Calculated properties

V3Ag2 [I4/mmm], Ti substitutional on vanadium (Ti_V) (8-fold site), 1/15 substitution by r²SCAN -> DOS within ~0.4 eV of EF 0.804 states/eV per atom
In3N2As [P3m1], P substitutional on N (P_N) (site 1 of 2), 1/8 substitution by vdW-DF-cx -> DOS within ~0.4 eV of EF 0.140 states/eV per atom
MnPd2Ga [I4/mmm] by vdW-DF2 -> DOS within ~0.2 eV of EF 0.435 states/eV per atom, mean magnitude of the group velocity on the Fermi surface 4.303 10⁵ m/s, spin polarization near the Fermi level -24.76 %, maximum atom-resolved spin moment 3.614 μB
Cs6RbKAu4P4 [Cm] by PET-MAD-S 1.6 (machine-learned potential) -> mean atomic volume 33.9 Å^3/atom
Mg2Rh3Si [Cmmm], (0 1 0) surface, 6.3-Å-thick slab by PET-OMAD-S (machine-learned potential) -> surface energy 1.85 J m-2
LaPt2Zn2 [I4/mmm], (1 0 0) surface, 8.0-Å-thick slab by GGA-PBEsol -> surface energy 1.34 J m-2
Ti3VTe6 [R-3], neutral Ti vacancy (6-fold site), 30-atom cell by HSE (remark: doubtful) -> M_tot per cell 4.983 μB, maximum atom-resolved spin moment 2.528 μB
TaSn2S6 [C2/m] by rVV10 -> formation energy from the elements -0.68 eV/atom
ZrTi2In5 [I4/mmm], (100) surface, 8.5 Å film by r²SCAN -> DOS within ~0.2 eV of EF 0.810 states/eV per atom
Mg2Pb [Fm-3m] by optB88-vdW -> DOS within ~0.4 eV of EF 0.162 states/eV per atom
TaNb2W2Mo, (100) thin film, thickness: approx. 10 Å, indexing: ordered cell by r²SCAN -> WF 3.86 eV
Rh2PtIn [I4/mmm] by r²SCAN -> DOS within ~0.2 eV of EF 1.269 states/eV per atom, mean magnitude of the group velocity on the Fermi surface 2.189 10⁵ m/s
TiSnPt2Se8, nanosheet by GGA-PBEsol -> CBM depth below vacuum 4.75 eV
ordered W0.1Mo0.9 [P4/mmm] by PET-OMat-S (machine-learned potential) -> mean atomic volume 15.8 Å^3/atom
LaFe2Si [R-3m], (11-20) surface, 8.1-Å-thick slab by HSE -> WF 3.57 eV
α-neptunium, (0 0 1) surface, 3.5-Å-thick slab by r²SCAN+SOC -> WF 3.13 eV
Hf4AlC2Se [P-6m2] by HSE -> DOS within ~0.2 eV of EF 0.146 states/eV per atom
Ag2TlAsS4 [I222] by GGA-PBEsol -> formation energy from the elements -0.14 eV/atom
VMo2C2 [R-3m], (11-20) surface, 10.3-Å-thick slab by HSE -> DOS within ~0.2 eV of EF 0.506 states/eV per atom
TiIrAu [C2/m], (1 0 0) surface, 8.7-Å-thick slab by optB88-vdW -> WF 4.71 eV
Ba3Sr3Ca8 [P-1], neutral vacant Ca site (Va_Ca) (next to 2 Ba, 6 Ca and 4 Sr), 28 atoms/cell by r²SCAN -> average nearest-neighbor outward relaxation at the defect site 0.000 Å, largest host-atom relaxation distance 0.186 Å
K2CdPbO4 [P2/m] by r²SCAN -> lattice parameter along the a axis 5.890 Å, cell length b 3.425 Å, unit-cell edge length c 6.406 Å
Sc4AgCu2Ga [R-3m], Li substitutional on Ag (Li_Ag), 1/4 substitution by WC -> DOS within ~0.4 eV of EF 0.883 states/eV per atom
Mg3La3Ir2Au [P-62m], (10-10) surface, 6.5-Å-thick slab by HSE -> calculated bandgap 0.00 eV
RuPtNi2Al4 [P4mm], (1 1 0) surface, 6.4-Å-thick slab by r²SCAN -> WF 4.80 eV
BaPdZn2 [Cmcm], (1 1 0) surface, 11.8-Å-thick slab by GGA-PBEsol -> surface energy 0.87 J m-2
double perovskite Sr2CoTeO6, Mn substitutional on Co (Mn_Co), 1/4 substitution by r²SCAN+rVV10 -> substitution energy E_sub -1.93 eV
CaMg5La2 [I4/mmm] by GGA-PBEsol -> elastic constant C33 39.73 GPa, elastic constant C44 31.28 GPa, Voigt-Reuss-Hill Poisson ratio ν_VRH 0.282, isotropic aggregate VP 4.053 km/s, polycrystalline transverse sound velocity 2.233 km/s, Debye temperature (elastic) 244.8 K
MgW4Ir5 [P4/mmm], (1 1 0) surface, 7.9-Å-thick slab by GGA-PBEsol -> WF 4.89 eV
TiPo [P6_3/mmc], (10-10) surface, 12.9-Å-thick slab by N12 (remark: doubtful: it includes the strain energy of another functional's geometry) -> surface energy 0.28 J m-2
Bi2InSb3Te9 [P3m1], Ge substitutional on Bi (Ge_Bi) (site 1 of 2), 1/6 substitution by SevenNet-0+D3(BJ) (machine-learned potential) -> substitution energy E_sub 0.32 eV
Y3Cu [P4/mmm], (1 1 0) surface, 7.3-Å-thick slab by r²SCAN+SOC -> WF 2.93 eV